crystal & symmetry & functional & calculated smallest direct band-gap energy E$_{g}$,dir [eV] \\
\hline
Mg$_{2}$ThSe$_{4}$ & Cccm & HSE06 & 2.20 \\
Mn5Se2S3 & R3m & HSE06 & 3.14 \\